A C atom (in a molecule with no bond to the surface; bonded to 3 H and C; one of 3 alike) of intact adsorbed dicobalt hexacarbonyl tert-butylacetylene on α-cristobalite SiO2(101) with 4.9 single silanols per nm² (coverage 0.61 per nm²) was studied in r2SCAN ΔSCF on r2SCAN+rVV10 geometries (remark: its lab check passed, but had no case like this), where its C 1s binding energy (referenced to the vacuum level of the adsorbate-free surface, calibrated to one measured line) equals 289.84 eV.
A C atom (bonded to 3 H and N; one of 4 alike) of intact adsorbed Zr(NEtMe)4 on bare Si(100), with buckled dimers (p(2×2)) (coverage 0.42 per nm²) was studied in r2SCAN ΔSCF on r2SCAN+rVV10 geometries (remark: its lab check passed, but had no case like this; partly dissociated, with a bond stretched by over 18%), where its C 1s binding energy (referenced to the vacuum level of the adsorbate-free surface, calibrated to one measured line) equals 290.89 eV.